Calculations on 1T-SiTe2 (P-3m1) (-2.4% uniaxial strain along [1-100]) with r2SCAN+D4 yield a volume of 28.0 Å³/atom. With PBEsol, we obtain for HfZn₃Zr₂ (P4/mmm) a density of states within about 0.4 eV of the Fermi level of 0.474 states/eV per atom. With r2SCAN, we obtain for As₄La₂MnPt₃ (P4̄m2) (spins alternating (110) planes) a density of states within about 0.4 eV of the Fermi level of 0.337 states/eV per atom, a largest spin moment on one atom of 3.950 μB and an energy relative to the ferromagnetic start of 10.15 meV per Mn atom. Calculations on Ta3Ge (I-4) (+3% biaxial strain in the (001) plane) with PET-OMAD-S (machine-learned potential) yield a volume of 17.6 Å³/atom. Calculations on CuIr₄Sb₃Sr₂ (P4̄m2) with SG4 yield a formation energy of -0.37 eV/atom. Calculations on AlCr₄N₃ (P6₃/mmc) with PBEsol yield a density of states within about 0.4 eV of the Fermi level of 0.931 states/eV per atom, a spin polarisation near the Fermi level of 36.22 % and a largest spin moment on one atom of 2.125 μB. With LDA, we obtain for A15 IrTi₃ (remark: doubtful: the cell is unstable against strain in DFT) a bulk modulus of 198 GPa. Calculations on ε1-Cu3Ge (Pmmn) (+2% uniaxial strain along [100], other dimensions held) with r2SCAN yield a mean distance to the nearest neighbour of 2.579 Å, a shortest distance from Cu to its first shell of neighbours of 2.570 Å and a longest distance from Cu to its first shell of neighbours of 2.667 Å. Calculations on HfV2TiN2 (Pm) with r2SCAN (remark: doubtful: the cell's symmetry or starting geometry may have kept it from a lower structure) yield a formation energy of -1.18 eV/atom. Calculations on Mg₂MnS₆Y₂ (C2/m) with PBEsol yield a volume of 20.5 Å³/atom. Calculations on AuInNi₂Sn₄ (P3̄m1) (-0.5% biaxial strain in the (11-20) plane) with optB88-vdW yield a density of states within about 0.2 eV of the Fermi level of 0.420 states/eV per atom. With MS1, we obtain for BrN₃Pb (P2₁/m) (on the lattice of PbN3Cl) a median energy of the optical transitions of 5.373 eV. Calculations on Te₄TiW (Cm) with SevenNet-0 (machine-learned potential) (remark: doubtful: it includes the strain energy of another functional's geometry) yield a formation energy of -0.44 eV/atom. Calculations on Mo₅NbTa₄ (P4/mmm) with PBEsol yield a density of states within about 0.2 eV of the Fermi level of 0.637 states/eV per atom. With CAM-B3LYP, we obtain for C₁₀H₁₀Br₄N₂Zn (P2₁/c) a calculated band gap of 5.71 eV. With MACE-MPA-0 (machine-learned potential), we obtain for CrMn₃Mo₄ (P4/mmm) (+3% biaxial strain in the (001) plane) a volume of 13.8 Å³/atom. Calculations on Br₄CsInK₂ (I4/mmm) (at 4 GPa) with LDA yield a mean electron effective mass of 0.39 m_e. Calculations on Ga₄NiPt₂Y (R3̄m) with SevenNet-l3i5 (machine-learned potential) yield an elastic constant C44 of 19.99 GPa, a Poisson's ratio (Hill average) of 0.419, a longitudinal speed of sound in a polycrystal of 3.778 km/s, a transverse speed of sound in a polycrystal of 1.413 km/s and an elastic Debye temperature of 188.1 K. Calculations on Nb3VAs4Te4 (C2) (at 8 GPa) with SevenNet-l3i5 (machine-learned potential) yield a volume of 19.5 Å³/atom. Calculations on Ba₂Cd₂Cu₂Te₅ (P1) with PBEsol yield an energy relative to the C2/m order of 36.95 meV/atom. With PBEsol, we obtain for FO₄RbSe (P1̄) a formation energy of -0.92 eV/atom. Calculations on Ag₂Au₄Cd₃ (C2/m) (-1.6% biaxial strain in the (010) plane) with r2SCAN yield a density of states within about 0.2 eV of the Fermi level of 0.289 states/eV per atom, an energy relative to the unstrained cell of 4.234 meV/atom and a mean in-plane stress, positive in tension of -2.265 GPa. Calculations on Hf4ScGaN2 (P-6m2) with MS1 yield a density of states within about 0.2 eV of the Fermi level of 0.446 states/eV per atom. With r2SCAN, we obtain for AuIn₃Sb₂Te₂ (P4̄m2) a shear modulus (Hill average) of 18.51 GPa, a Young's modulus (Hill average) of 48.87 GPa, an elastic constant C11 of 74.63 GPa, an elastic constant C12 of 23.28 GPa, an elastic constant C13 of 37.57 GPa and an elastic constant C33 of 61.29 GPa.